Computed values

With r2SCAN meta-GGA, we obtain for Pd2SiTm in Pnma, no. 62 a theoretical density of 9.99 g/cm^3, a signed distance to the hull of all other phases (positive above) of -8 meV/atom and a density of states at the Fermi energy of 0.31 per eV per atom.